Computed values

AgSn5Sb4 (space group Fmmm), Al substituting for Sn (next to 1 Ag and 5 Sb), 1 in 15 / PET-OMAD-S (machine-learned potential) / substitution energy: 0.27 eV
trigonal InGa2AlP4 (space group P3m1, no. 156) / HSE12s / theoretical widest gap near the Fermi level: 1.881 eV / theoretical gap between filled and empty levels: 1.881 eV
rhombohedral CuBiSeTe (space group R-3m, no. 166), nanosheet, 1L / TM / ionization energy: 5.04 eV
Pt2PdAl (space group P4/mbm), Zn substituting for Al, 1 in 8 / MS-PBEl (remark: doubtful: it includes the strain energy of another functional's geometry) / substitution energy: 1.53 eV